According to r2SCAN, Rh2BH in P63/mmc has a formation energy per atom of -0.21 eV atom⁻¹.
At the r2SCAN level, TaBeB in I41md shows a formation energy per atom of -0.73 eV atom⁻¹.
At the PBE level, CaPd2Al3 in P6/mmm shows a formation energy per atom of -0.73 eV atom⁻¹.
According to r2SCAN+rVV10, Bi2Br3Cl3 in R32 has a formation energy per atom of -0.99 eV atom⁻¹.
According to r2SCAN, Bi2MgI2 in R-3m has a formation energy per atom of -0.70 eV atom⁻¹.
According to r2SCAN, K2PdH2 in Fdd2 has a formation energy per atom of -0.27 eV atom⁻¹.
At the r2SCAN level, Pt7Zn in Fm-3m shows a formation energy per atom of -0.22 eV atom⁻¹.
According to r2SCAN+rVV10, LiAlSbN3 in P2_1 has a formation energy per atom of -0.61 eV atom⁻¹.
At the r2SCAN level, IrGeAs in Pmn2_1 shows a formation energy per atom of -0.41 eV atom⁻¹.
According to r2SCAN+rVV10, Hf5CSb3 in P6_3/mcm has a formation energy per atom of -0.70 eV atom⁻¹.
At the r2SCAN+D4 level, NOF3 in P-3m1 shows a formation energy per atom of -0.57 eV atom⁻¹.
At the r2SCAN level, VCo in P4/mmm (NSP calculation) shows a formation energy per atom of -0.02 eV atom⁻¹.
At the r2SCAN level, Li6Ir7Al16 in Fm-3m shows a formation energy per atom of -0.77 eV atom⁻¹.
According to r2SCAN+rVV10, SrPt2Al2 in P4/nmm has a formation energy per atom of -1.03 eV atom⁻¹.
At the PBE0 level, Li3NbO4 in Pmn2_1 shows a formation energy per atom of -2.52 eV atom⁻¹.
At the r2SCAN level, MoO3 in P63 shows a formation energy per atom of -2.06 eV atom⁻¹. In the lab, MoO3 (MoO3 type, Pnma) shows a formation enthalpy of -745.6 kJ/mol (298 K).
At the r2SCAN+rVV10 level, VOBr in Pmmn shows a formation energy per atom of -2.00 eV atom⁻¹.
According to r2SCAN+rVV10, BaSn3S4 in R3m has a formation energy per atom of -1.02 eV atom⁻¹.
According to optB86b-vdW, IrOsO2Br4 in C2/m has a formation energy per atom of -0.44 eV atom⁻¹.
According to r2SCAN, Mg3TiN3F in R3m has a formation energy per atom of -1.75 eV atom⁻¹.
At the r2SCAN level, Nb4CoGe3 in I4/mcm shows a formation energy per atom of -0.42 eV atom⁻¹.
According to r2SCAN+rVV10, Sr2AcN2 in P-3m1 has a formation energy per atom of -0.97 eV atom⁻¹.
According to r2SCAN, BaCl2·2H2O in P2_1/c has a formation energy per atom of -1.69 eV atom⁻¹. Experiment gives it a formation enthalpy of -1460 kJ/mol for BaCl2(H2O)2 (298 K).
At the r2SCAN level, ThRu2Ge2 in I4/mmm shows a formation energy per atom of -0.74 eV atom⁻¹.
According to HSE06, GaSiP in Imm2 has a formation energy per atom of -0.30 eV atom⁻¹.
At the r2SCAN level, Li3SmSb2 in P-3m1 shows a formation energy per atom of -0.99 eV atom⁻¹.
At the r2SCAN level, NbZn2Ga in P4/mmm shows a formation energy per atom of -0.31 eV atom⁻¹.
According to optB86b-vdW, SnO in P213 has a formation energy per atom of -1.32 eV atom⁻¹. In the lab, SnO (tetragonal, P4/nmm) shows a formation enthalpy of -286 kJ/mol.
According to r2SCAN, Ca2PdTiO6 in P2_1/m has a formation energy per atom of -2.55 eV atom⁻¹.
At the r2SCAN level, LiZnNb3O9 in P3c1 shows a formation energy per atom of -2.66 eV atom⁻¹.
According to r2SCAN+rVV10, NbV2Sn in P42/mmc has a formation energy per atom of -0.13 eV atom⁻¹.
At the r2SCAN level, hcp Al in P63/mmc shows a formation energy per atom of 0.04 eV atom⁻¹.